When Sc-P co-doped m-Hf0.5Zr0.5O2 (P21/c), 3.12 cat% Sc and 3.12 cat% P (stress-free, one quasi-random Hf15Zr15ScPO64 cell) is calculated with HSE06, the average low-frequency dielectric constant at constant strain is 18.5, the lowest principal static dielectric constant at constant strain is 15.9, the median principal value of the static relative permittivity tensor, constant strain is 19.0 and the highest principal static relative permittivity at constant strain is 20.5.
When polar orthorhombic (Pca21) Hf0.5Zr0.5O2 with N on 1.56% of the anion sites and F on 1.56% of the anion sites (stress-free, one quasi-random Hf16Zr16O62NF cell) is calculated with PBEsol, the average low-frequency dielectric constant at constant strain is 24.0, the static dielectric tensor component ε11 at fixed strain, with 1 along the long axis a is 21.2, the ε22(0), electronic plus ionic, at fixed strain is 26.0 and the ε33^S (static, polar axis c) is 24.7.
When ZrO2:Ce (6.25 cat%) in the monoclinic P21/c phase (clamped to the polar phase's (001) plane at -3% biaxial strain, in its own lowest orientation, one quasi-random Zr30Ce2O64 cell) is calculated with r2SCAN+rVV10 (remark: not checked against measurements; the monoclinic phase is strongly distorted), the average low-frequency dielectric constant at constant strain is 21.0, the static ε^S33 in the film frame, long axis along the normal and twofold axis in the plane is 18.3, the average high-frequency dielectric constant ε∞ is 5.00, the lowest principal static dielectric constant at constant strain is 17.9, the median principal value of the static relative permittivity tensor, constant strain is 19.9 and the highest principal static relative permittivity at constant strain is 25.1.
When polar orthorhombic (Pca21) ZrO2 with Ti on 12.5% of the cation sites ((001) film at 0% biaxial strain, one quasi-random Zr28Ti4O64 cell) is calculated with r2SCAN+rVV10 (remark: not checked against measurements), the average low-frequency dielectric constant at constant strain is 31.1, the out-of-plane static relative permittivity of the film, strain-clamped is 36.3, the average high-frequency dielectric constant ε∞ is 5.27, the static dielectric tensor component ε11 at fixed strain, with 1 along the long axis a is 23.8, the ε22(0), electronic plus ionic, at fixed strain is 33.3 and the ε33^S (static, polar axis c) is 36.3.